atomic H on the Ru(0001) surface, the most weakly bound atom of an adsorbed layer of 10.5 H atoms/nm² (6 per cell), with the others left on the surface, most stable site by rev-vdW-DF2 (remark: metastable, as a structure with another adatom moved lies lower) -> H local vibrational mode (LVM) frequency, lowest of three, host frozen 687 cm⁻¹, wavenumber ν̃ of the second highest of three localised hydrogen vibrations in a static lattice 846 cm⁻¹, highest of three vibrational eigenfrequencies with only the H atom free to move 1143 cm⁻¹